Computed values

Al2BaHfO6 [P4/mmm, No. 123] / rSCAN / directional harmonic mean hole mass ⟨1/mh*⟩⁻¹: 2.027 m_e
LiInPBr [R3m] / PBE+D3(BJ) (remark: doubtful) / directional harmonic mean hole mass ⟨1/mh*⟩⁻¹: 0.350 m_e
Na2O6Pt [R-3, No. 148] / PBEsol (remark: doubtful) / directional harmonic mean hole mass ⟨1/mh*⟩⁻¹: 2.383 m_e
Ba4InNbO8 [C2/m, No. 12] / SCAN / directional harmonic mean hole mass ⟨1/mh*⟩⁻¹: 1.784 m_e
CrCuS2 [R3m, No. 160], biaxially strained by +2% in the (0001) plane, cell otherwise fixed / PBEsol (remark: doubtful: the gap is so narrow that the bands may be inverted) / directional harmonic mean hole mass ⟨1/mh*⟩⁻¹: 2.774 m_e
ScGa2AlO6 [Cm] / RPBE (remark: doubtful) / directional harmonic mean hole mass ⟨1/mh*⟩⁻¹: 4.872 m_e
LaMoO6RbSr [F-43m, No. 216] / SCAN (remark: doubtful) / directional harmonic mean hole mass ⟨1/mh*⟩⁻¹: 2.148 m_e
As3Ga4P [P3m1, No. 156] / PBEsol / directional harmonic mean hole mass ⟨1/mh*⟩⁻¹: 0.122 m_e